TaPt<sub>8</sub> (#139) was studied in HSE06, where its density of states within about 0.2 eV of the Fermi energy equals 0.665 states/eV per atom.
TiAu<sub>2</sub>Zn<sub>2</sub> (#63) was studied in PBEsol, where its density of states within about 0.2 eV of the Fermi energy equals 0.399 states/eV per atom, its Hill-averaged shear modulus G<sub>H</sub> equals 37.11 GPa, its Hill-averaged Young's modulus equals 102.5 GPa, its Voigt-Reuss-Hill Poisson ratio ν<sub>VRH</sub> equals 0.381, its longitudinal acoustic velocity (polycrystalline average) equals 3.965 km s⁻¹ and its polycrystalline transverse sound velocity equals 1.741 km s⁻¹.